Simulation summary

[LDA] IrFeCoSi in F-43m: formation energy = -0.29 eV per atom